DFT results

According to PET-MAD-S 1.6+D3(BJ) (machine-learned potential), HfSSe (P3m1) (P3m1 order with 50% unlike pairs) has a cell volume per atom of 24 A^3/atom.
According to PET-OMat-S+D3(BJ) (machine-learned potential), MoS4Sn (P-6m2) (+1.5% uniaxial strain along [0001]) has a cell volume per atom of 20 A^3/atom.